DFT results

- amorphous SiO2 with 4.1 OH per nm², reaction [C2H3O2]* + HfI4 → I* + [C2H3O2]HfI3 at a full inhibitor layer of acetic acid (bound by AcOH + OH* → C2H3O2* + H2O; 3.4 per nm²), less one molecule per cell,, 1.45 nm² cell, gas at 10 Pa: transition-state theory on ωB97M-V//r2SCAN+rVV10 (remark: not checked against measurements; one patch of a glass that a learned potential made; the slab has a lower form; with estimated vibrations) lg(k/s⁻¹) for the reaction starting from the adsorbed state, 250 °C -3.5
- amorphous HfO2 with 6.7×10¹⁴ OH/cm², reaction O-H* + Hf(NEtMe)4 → O-Hf(NEtMe)3* + HNEtMe (Hf(NEtMe)4 = tetrakis(ethylmethylamido)hafnium) at a full inhibitor layer of trimethoxy(propyl)silane (bound by Si(nPr)(OMe)3 + H* → SiC5H13O2* + CH4O; 2.5 per nm²), 10 Pa gas pressure, 1.19 nm² cell: transition-state theory on HSE06-D3(BJ)//r2SCAN+rVV10 (remark: not checked against measurements; from a constrained structure, not a true saddle; one patch of a glass that a learned potential made; with estimated vibrations) lg(k/s⁻¹) for the reaction starting from the adsorbed state, 250 °C -29.4
- amorphous Al2O3 with 7.2×10¹⁴ OH/cm², reaction O-[C4H12NSi]* + WF6 → O-WF5* + [C4H12NSi]F at a full inhibitor layer of bis(dimethylamino)dimethylsilane (bound by SiMe2(NMe2)2 + H* → SiC4H12N* + C2H7N; 1.8 per nm²), 10 Pa gas pressure, 1.11 nm² cell: transition-state theory on optB88-vdW//r2SCAN+rVV10 (remark: not checked against measurements; an unconfirmed saddle; one patch of a glass that a learned potential made; the slab has a lower form; with estimated vibrations) lg(k/s⁻¹) for the reaction starting from the adsorbed state, 400 °C 1.5
- a-Si3N4 with 4.3 NH2/nm² and 4.3 NH/nm², reaction Mo(CO)6 → MoC6O6(NH2)* (in which the surface's Si-N bond parts, with what it took from the surface in brackets) at a full inhibitor layer of acetic acid (bound by AcOH + NH2* → C2H3O2* + NH3; 4.3 per nm²), less one molecule per cell,, 10 Pa gas pressure, 1.16 nm² cell: transition-state theory on optB88-vdW//r2SCAN+rVV10 (remark: not checked against measurements; its edge-sharing tetrahedra may be unusually reactive; one patch of a glass that a learned potential made; the slab has a lower form; with estimated vibrations) lg(k/s⁻¹) for the reaction starting from the adsorbed state, 250 °C -3.6
- bare W(110) surface, reaction Mo(CO)6 → Mo(CO)5* + CO* at a full inhibitor layer of hexanethiol (bound by HexSH → C6H13S* + ½ H2; 6.1 per nm²), 10 Pa gas pressure, 1.48 nm² cell: transition-state theory on optB88-vdW//r2SCAN+rVV10 (remark: not checked against measurements; from a constrained structure, not a true saddle; other bonds change too; the inhibitors move aside, over an unknown barrier; the top may be a constrained point on the way into the layer; with estimated vibrations) lg(k/s⁻¹) for the reaction starting from the adsorbed state, 250 °C -23.3
- bare Ru(0001) surface, reaction [C2H3O2]* + MoO2Cl2 → Cl* + [C2H3O2]MoO2Cl* at a full inhibitor layer of acetic acid (bound by AcOH → C2H3O2* + ½ H2; 7.6 per nm²), 10 Pa gas pressure, 1.57 nm² cell: transition-state theory on rev-vdW-DF2//r2SCAN+rVV10 (remark: not checked against measurements; a lower path may exist; an unconfirmed saddle; the adsorbed precursor is ionized, so this holds only at about one per cell; with estimated vibrations) lg(k/s⁻¹) for the reaction starting from the adsorbed state, 400 °C -1.3